First-principles data

[RPBE on r²SCAN geometries] hafnium diboride (P6/mmm), migration of the W interstitial (remark: not checked against measurements; a lower path may be missing): migration barrier within the (001) plane = 2.36 eV, Em (3D), upper bound = 2.86 eV, migration barrier for purely interstitial diffusion, without occupying a host lattice site = 2.09 eV
[r²SCAN on r²SCAN+rVV10 geometries] a free-standing (101) film of 5 cation layers cut from tetragonal (P42/nmc) Hf0.5Zr0.5O2, indexed on a 3.6 × 3.6 × 5.2 Å cell, Hf and Zr in alternate planes, with 4 HF taken up on each face per 45 Å² cell (remark: not checked against measurements; the bare film is only metastable; it may have no barrier to the lower form; only metastable): adsorption energy per HF relative to the bare film (negative if favorable) = -1.625 eV
[HSE06 hybrid DFT] diamond-cubic Ge (Fd-3m), Au on Ge's site, at the measured lattice, charge -2, spin 1/2, about Cs symmetry, nucleus: Ge with 4 Ge at 2.45 to 2.46 Å, 2.45 Å from the atom with the most spin, mean of 2 alike (remark: sensitive to the k-mesh): site spin magnetisation (Voronoi-cell integration) = 0.031 electrons, s-projected spin magnetization within the atom's PAW sphere = 0.003 electrons, p-projected spin magnetization within the atom's PAW sphere = 0.011 electrons, d-orbital spin population in the atom's PAW sphere = 0.003 electrons
[r²SCAN+rVV10] diamond(111), with one H on each top C atom, after replacing 18.3 H per nm² by Cl, removal of one surface atom as CCl(g), 0.88 nm² cell (remark: not checked against measurements; a rebuilt layer, which a real surface needn't reach; an upper bound): lowest-energy removal cost among the sites examined, any ligands taken off the surface = 10.58 eV
[RPBE on r²SCAN geometries] aluminium trifluoride, primary Al recoil, α-AlF3 structure, bonded to 6 F, 176-atom cell at 0 K, kicked along [-0.73 1 -0.27 0.68], 43° from pointing at a bonded neighbour, on a line that passes 0.8 Å from the F atom 3.6 Å ahead, one trajectory after a recoil of 29.7 eV (remark: not checked against measurements): trajectory's peak potential energy above that of the defect-free crystal = 20.26 eV
[r²SCAN+rVV10] AbA/CaC/BcB/CaC/AbA/BcB stacking of 6-layer WSe2, sites lettered from the bottom, anions in capitals: interlayer gap d between layers 1 and 2 from the bottom, measured between facing atomic planes = 3.271 Å, interlayer gap d between layers 2 and 3 from the bottom, measured between facing atomic planes = 3.263 Å, interlayer gap d between layers 3 and 4 from the bottom, measured between facing atomic planes = 3.263 Å, interlayer gap d between layers 4 and 5 from the bottom, measured between facing atomic planes = 3.264 Å, interlayer gap d between layers 5 and 6 from the bottom, measured between facing atomic planes = 3.273 Å
[PBEsol ΔSCF on r²SCAN+rVV10 geometries] clean (10-10) surface of AlN, N atom (in C3H8N; bonded to 2 C, and to Al of the surface) of reacted Hf(NEtMe)4 (split into C9H24HfN3 (on Al and N) and C3H8N (on Al)), coverage 0.59 per nm² (remark: its lab check passed, but had no case like this; other products may be lower): N 1s binding energy (referenced to the vacuum level of the adsorbate-free surface, calibrated to one measured line) = 402.91 eV, ΔBE(N 1s) vs. the substrate peak = 1.56 eV
[PBEsol on r²SCAN+rVV10 geometries] Nb-substituted perovskite KTaO3 (6 Nb on Ta sites per 8 formula units), one quasi-random cell, stress-free, space group Cm, pseudocubic axes a ≤ b ≤ c (remark: not checked against measurements; one mode may be slightly unstable): average Born effective charge of K along the a axis = 1.16 e, mean Born effective charge Z*bb of K = 1.16 e, Born effective charge along c averaged over all K ions = 1.16 e, average Born effective charge of Nb along the a axis = 8.21 e, mean Born effective charge Z*bb of Nb = 8.21 e, Born effective charge along c averaged over all Nb ions = 8.01 e